Simulation summary

monoclinic NaUN2 in C2/c / a search for the first reaction (r2SCAN), in part estimated by learned potentials (remark: the crystal is unstable) / energy released on reaction with ice: 1.67 eV per molecule
tetragonal UPS in P4/nmm, species: ice, start: crystal / DFT (PBE) / energy released on reaction with ice: 0.41 eV per molecule / first-step gravimetric water uptake from ice, relative to the starting solid: 6.0 %